Crystal; Space group; System; Method; Remark; Result
diffusion of the interstitial C along the coincidence interface of Si-terminated CoSi2(111) with bcc Ta(110); -; near-coincidence match 5:8, rotated through 24.7°, Ta layer strained in plane by 0.5% and -1.5%; PBEsol; "the same calculation in r2SCAN missed its lab check; an idealized interface; the defect probably lies lower away from the interface; the defect's lowest form includes an antisite, and might come apart; some host atoms leave their sites in the lowest form"; defect segregation energy with respect to bulk CoSi2 (negative = bound) -2.86 eV
the reaction Rh(CH3C(O)CHC(CH2)O)(acac)2* → Rh(acac)2* + CH3C(O)CHC(CH2)O* on Rh(111) precovered with 23.5 B per nm²; -; 1.57 nm² cell, acac: acetylacetonate; RPBE//rev-vdW-DF2; "this method puts whole depositions too far uphill; the surface itself rearranges; the layer rearranges into a lower form than its reference; the layer rearranges into a higher form than its reference, and a lower one may exist; the layer has a lower arrangement that the search missed; the search may have missed a lower arrangement of the layer"; reaction energy relative to isolated adsorbed species, without coadsorbate interactions -2.43 eV
substitutional nitrogen impurity (N_O) in an amorphous oxide of Ga and Zn in the atomic ratio 1:1; -; O site, first coordination shell in the undefected structure: 3 Ga at 1.85, 1.86, 1.87 Å; HISS; "a learned potential made the glass; not checked against measurements, and a related check on crystals missed; one site in one model"; "(−/+) charge transition level below the CBM 1.82 eV; (−/+) charge transition level above the VBM 2.25 eV"
cubic ordered Ga0.25Al0.75P; P-43m, #215; K_Al center, ordered structure, atoms exchanged with the bulk elements; HSE06; not checked against measurements; E_form at the VBM (q = -2) 7.60 eV
bare Si(100)-p(2×2) with buckled dimers; -; reaction AlCl3 → AlCl2* + Cl* (dissociative adsorption), calculated in a cell of 1.18 square nanometers; HSE06-D3(BJ)//r²SCAN+rVV10; "its k-points omit Γ, so the gap may be too wide; the saddle may be that of another motion"; calculated transition-state bandgap of the thin slab with surface states included 0.81 eV
bare W(110) surface; -; "reaction Me* + H* → CH4 (ligand's removal by adsorbed hydrogen; following CH4 → Me* + H*), cell cross-section 1.13 nm² parallel to the surface"; r²SCAN+rVV10; not checked against measurements; "reaction energy including product desorption 1.27 eV; reaction energy with products still adsorbed 1.11 eV; energy cost of desorbing the gaseous product from the surface 0.15 eV"
the aqueous cleavage of the Ge-N bond of GeF3-NHGe(OH)3 (a cluster model of the oxidised surface of a nitride of Ge) by HF with H3O⁺; -; 3 further explicit waters, etchant at 1 mol/L, its parts already together, an alternative to the lowest path found, associative path; ωB97M-V/SMD//B3LYP-D4; "this method missed its lab check; rough, as a constrained structure stands in for a saddle"; ΔG‡(25 °C, largest rise from reactants or any earlier minimum) 50.9 kJ mol⁻¹
P on Si's site near the interface of nitrided SiO2 on the polar faces of 4H-SiC; -; 5.8 Å into the 4H-SiC from interface 1, the Si face, (0001), of 4H-SiC against nitrided SiO2; TASK; "one site in one model; shallow levels aren't counted"; charge state of lowest formation energy for E_F from E_v to E_c of 4H-SiC 1 e
4H-silicon carbide; -; Au_Si center, 4H polytype, charge -1, spin 1, on the hexagonal site of Si, about Cs symmetry, nucleus: Au with 4 C at 2.13 to 2.14 Å, part of the defect and with the most spin; DD-PBE0 on HSE06 geometries; the ground state is unsure; atomic spin population (Voronoi partitioning) 0.447 electrons
amorphous indium zinc oxide with an atomic In:Zn ratio of 1:1; -; "Zn atom (bonded to 4 O; 3.99 Å from the defect) at interstitial H (charge -1; as H on metal; nearest metals Zn at 1.6 Å, Zn at 1.6 Å, In at 2.9 Å, In at 2.9 Å and In at 3.2 Å)"; r2SCAN; "not checked against measurements; a learned potential made the glass; usually not the lowest form at this charge; includes a lasting rearrangement of the glass; without the cell's charged background, about 0.2 eV higher per unit of positive charge; with the core hole its sign may differ"; "Zn 1s BE shift (initial state only) vs. mean Zn BE of the defect-free film 0.01 eV; Zn 1s binding energy shift in the initial-state approximation, relative to the same atom without the defect -0.06 eV"
amorphous In-Ga oxide (In:Ga = 3:1); -; In atom (bonded to 6 O at 2.15 to 2.26 Å), defect-free, quenched sample 5; r2SCAN; "such values missed their lab check, which had only other elements; a learned potential made the glass"; "¹¹⁵In nuclear quadrupole coupling constant (C_Q) 115 MHz; EFG asymmetry parameter η 0.80"
Br-terminated Ge(111) with one Br per top-layer Ge atom; -; etch step (*Ge)3GeBr + H2O(g) + H2O(g) → (*Ge)3Ge(OH) + HBr(g) + H2O(g) (H2O replacing Br, with a second H2O as the proton's relay), simulation cell with a 1.25 nm² cross-section parallel to the surface; transition-state theory on ωB97M-V//r²SCAN+rVV10 with a CCSD(T) cluster correction; "r2SCAN+rVV10 missed its lab check on barriers; a higher saddle may lie on the way"; "common logarithm of the elementary-step rate constant in s⁻¹ at 25 °C, referenced to the adsorbed state -16.2; common logarithm of the elementary-step rate constant in s⁻¹ at 250 °C, referenced to the adsorbed state -5.8; common logarithm of the elementary-step rate constant in s⁻¹ at 600 °C, referenced to the adsorbed state -0.4"